Calculated properties

SiTi3N2 in Amm2, no. 38 by r²SCAN -> bulk modulus B 159 GPa